Q: What does r2SCAN+rVV10 give for the reaction SiH4(g) + Cl* → H* + SiH3Cl(g) (exchange with a surface group; the two bonds swap partners) at a surface Si atom on Cl-terminated Si(001)-(2×1) (cell cross-section 2.36 nm² parallel to the surface) (remark: not checked against measurements; includes a rearrangement after desorption)?
A: The E_a,overall incl. desorption (largest energy increase from any state to a later one) is 1.57 eV.

Q: What does CCSD(T)//ωB97X-D3(BJ) give for gaseous ZrFCl (name: chlorofluorozirconium) (remark: not checked against measurements)?
A: The AIE is 7.23 eV and the vertical electron affinity (VEA) is 1.30 eV.

Q: What does r2SCAN+rVV10 on rev-vdW-DF2 geometries give for an ordered monolayer of the thiol C18H38S (R-SH → RS* + H*, R = octadecyl, H* on a surface anion) on clean monoclinic HfO2(-111) (molecular coverage 2.29 nm⁻², 1 per periodic cell) (remark: not checked against measurements)?
A: The energy of reaction per attached molecule starting from the unfunctionalised substrate and the gas (negative if downhill) is -3.26 eV.

Q: What does r²SCAN give for a Ga atom (bonded to 5 O; to 6 O without the defect; 2.65 Å from the defect) at interstitial H (charge -1; as a hydroxyl; nearest metals Ga at 2.4 Å, Ga at 2.5 Å, Ga at 2.5 Å, Ga at 2.6 Å and Ga at 2.7 Å) in amorphous Ga2O3 (remark: such values missed their lab check; a learned potential made the glass; metals trap two of the electrons, and in HSE06 such forms are almost never as stable as charge +1; includes a lasting rearrangement of the glass)?
A: The ⁷¹Ga quadrupolar coupling constant C_Q is 19.6 MHz and the η_Q is 0.80.

Q: What does HSE06 ΔSCF on r2SCAN+rVV10 geometries give for a Si atom (bonded to N and 3 C; one of 2 alike) of intact adsorbed SiMe3(NHSiMe3) on bare α-Al2O3 (0001) substrate (adsorption density 0.73 nm⁻²) (remark: its lab check passed, but had no case like this)?
A: The Si 2p3/2 BE (vs. E_vac of the adsorbate-free surface, one-point calibration to experiment) is 106.30 eV.

Task: estimate the r²SCAN result for a defect pair of the H interstitial and a Ti substitutional on Hf in HfSiO4 in I41/amd (charge +1, C1 symmetry, local vibrational mode: the 3rd highest of 4, a bend or wag of H across its bond to O, in a phonon gap).
Answer: proportion of the vibrational mode's kinetic energy localised on the hydrogen of the defect 0.44, fractional contribution to the kinetic energy of the mode from one oxygen atom located 0.99 Å from the defect hydrogen 0.32, fraction of the mode's kinetic energy on a nearby Si atom 0.12 and angle between the c axis and the displacement of the defect H atom 34 deg

Q: What does r2SCAN+rVV10 give for (cyclopentadienyl)trimethoxohafnium adsorbed on a full inhibitor layer of butanethiol (bound by BuSH → C4H9* + S* + ½ H2; 2.7 per nm²), less one molecule per cell, on bare W(110) surface (cell footprint 1.48 nm²) (remark: not checked against measurements)?
A: The adsorption energy for molecular (undissociated) adsorption, negative if favourable is -1.05 eV.

Task: estimate the CCSD(T)//PBE0-D3(BJ) result for the gas-phase reaction Rh(iPr-amd)(C2H4)2 → Rh(iPr-amd)(C2H4) + C2H4 (iPr-amd: N,N'-diisopropylacetamidinato) (remark: not checked against measurements).
Answer: BDE at 298 K 158.6 kJ/mol

Task: estimate the HSE06 ΔSCF on r2SCAN geometries result for the O atom (of those within 4 Å) whose 1s level changes most at an O vacancy holding one H (charge +1) in amorphous In-Ga-Zn oxide (In:Ga:Zn = 2:1:1) (remark: not checked against measurements; a learned potential made the glass; some sites include a lasting rearrangement of the glass).
Answer: site-to-site variation (1σ) in the O 1s core-level shift across 20 sites 0.38 eV

Task: estimate the r2SCAN+rVV10 result for Li/Hf co-substituted wurtzite GaN with cation-site fractions of 4.17% Li and 8.33% Hf (cell and ions relaxed to zero stress, single Ga42Hf4Li2N48 SQS cell) (remark: not checked against measurements).
Answer: longitudinal acoustic velocity along c (open circuit) 7.32 km/s

Task: estimate the HSE result for O vacancy in the vicinity of the a-Al2O3/a-HfO2 interface (0.9 Å into the amorphous Al2O3 from interface 1, total charge 0, reaction: the O vacancy + H2 → 2 H on its cations) (remark: one path at one site in one model; not checked against measurements).
Answer: E_a (forward) 0.24 eV

Task: estimate the ωB97M-V/C-PCM//B3LYP-D4 result for the cleavage of the Ge–O bond by HCl in water for the GeF3-OSiH3 cluster model of oxidized SiGe (with 3 extra water molecules treated explicitly, 1 mol L⁻¹ preassembled etchant, via an associative pathway) (remark: this method missed its lab check).
Answer: Gibbs free energy at 25 °C of the fifth transition structure (breaking Ge–O bond) referenced to the infinitely separated reactants 0.4 kJ/mol and Gibbs free energy of the product complex relative to the separated reactants at 25 °C -33.3 kJ/mol

Task: estimate the scalar-relativistic PBE0 result for an isolated neutral H–Sr atom pair (CM-frame energies, classical scattering off the repulsive wall of the lowest electronic state found) (remark: not checked against measurements).
Answer: momentum-transport cross section for collisions at 100 eV 1.12 Å², momentum-transport cross section for collisions at 300 eV 0.479 Å², momentum-transport cross section for collisions at 1000 eV 0.156 Å² and momentum-transport cross section for collisions at 3000 eV 0.0493 Å²

Task: estimate the ωB97M-V//r2SCAN+rVV10 result for acetylacetone (enol) adsorbed on bare rutile TiO2(110) (undissociated, 0.87 molecules/nm²) (remark: depends on the slab's thickness; at best metastable, as a reacted form is lower in r2SCAN+rVV10).
Answer: adsorption energy E_ads (negative = exothermic) -1.80 eV

Task: estimate the PBE0-D3(BJ)//ωB97X-D3(BJ) result for the gas-phase dissociative electron attachment e⁻ + SiCl3(StBu) → SiCl2(StBu)⁻ + Cl (remark: not checked against measurements).
Answer: thermodynamic energy threshold E_thr at 0 K 2.06 eV

Q: What does r2SCAN-D4//ωB97X-D3(BJ) give for gaseous VF5 (name: vanadium pentafluoride) (remark: not checked against measurements)?
A: The ionization energy without geometry relaxation is 14.07 eV, the AIE is 13.11 eV, the vertical electron affinity (VEA) is 2.87 eV, the adiabatic electron affinity is 3.53 eV and the vertical detachment energy of the anion is 3.90 eV.